DFT results

GGA-PBEsol predicts that a Pd4In3Al(110) slab (space group P4/mmm, #123) (8.9 Å thick layer) has a density of states within about 0.2 eV of the Fermi energy of 0.394 states/eV per atom.

HISS gives an InCu3Au4Sn4(100) slab (space group C2/m, #12) (19.9 Å thick layer) a density of states within about 0.2 eV of the Fermi energy of 0.264 states/eV per atom.

HSE predicts that a BaPt2GeBi(100) slab (space group P2_1/m, #11) (19.1 Å thick layer) has a density of states within about 0.2 eV of the Fermi energy of 0.371 states/eV per atom.

BLYP gives a HfTi2C(100) slab (space group Cmmm, #65) (11.4 Å thick layer) a density of states within about 0.2 eV of the Fermi energy of 1.031 states/eV per atom.

r²SCAN gives the (10-10) surface of AuIn (space group P63/mmc) (7.4 Å film) (remark: doubtful) a density of states within about 0.2 eV of the Fermi energy of 0.470 states/eV per atom.

v2-sregTM predicts that a Rh2Zn(001) slab (space group I4/mmm, #139) (21.9 Å thick layer) has a density of states within about 0.2 eV of the Fermi energy of 1.469 states/eV per atom.

TM predicts that the (100) surface of Mg4RhNi (space group I422) (9.3 Å film) (remark: doubtful) has a density of states within about 0.2 eV of the Fermi energy of 0.480 states/eV per atom.

GGA-PBEsol predicts that a CaZn2GaAl(100) slab (space group I-4m2, #119) (8.1 Å thick layer) (remark: doubtful) has a density of states within about 0.2 eV of the Fermi energy of 0.419 states/eV per atom.